[LDA+U] AsVO4 [Cmcm]: orientationally averaged effective hole mass (harmonic average) = 2.367 mₑ, largest local spin magnetic moment μ_spin = 1.878 μ_B